| Crystal | Space group | Theory | Result |
|---|---|---|---|
| C₁₀H₁₇N₃PbS₂ | P1̄, #2 | HSE | calculated direct band gap 2.89 eV; calculated band gap including spin-orbit coupling 2.69 eV; calculated lowest direct energy gap with spin–orbit effects 2.69 eV |
| BaHoFe2O5 | Pmma | r2SCAN+U | electron density-of-states effective mass 1.3 m_e; conduction band effective density of states Nc at 300 K 3.7e+19 cm^-3; ΔE to next CB (same spin) 0.27 eV; hole effective mass 8.3 m_e; valence band DOS mass 13 m_e; effective density of states in the valence band at 300 K 1.2e+21 cm^-3 |